First-principles data

The etch step (*O)3Si(CH3) + H2O(g) → (*O)2Si(CH3)(OH) + *OH (H2O breaking the Si-O back bond) on α-cristobalite SiO2(101) with 4.9 Si-CH3 per nm² (periodic slab with a lateral area of 1.63 nm²) was studied in r2SCAN+rVV10 (remark: charges from the smooth valence density), where its Σq_Bader (gas-derived atoms, TS) equals -0.09 e and its total Bader charge of the gas-derived atoms in the adsorbed product state equals -0.12 e.